DFT results

compound, case, theory, lowest Wiberg bond order from W to the ligand's carboxyl O, highest Wiberg bond order from W to the ligand's carboxyl O, Wiberg bond order from W to the ligand's amine N, lowest Wiberg bond order from W to oxo, highest Wiberg bond order from W to oxo
[WO3(C2H4NO2)(C2H5NO2)]- in aqueous media, "distorted octahedral, singlet, ligand bound by 1 amine N and 2 carboxyl O, protonated at amine N; ligand, in any protonation state: glycinate", ωB97M-V/SMD//B3LYP-D4 with no outer waters, 0.23, 0.37, 0.29, 1.32, 1.53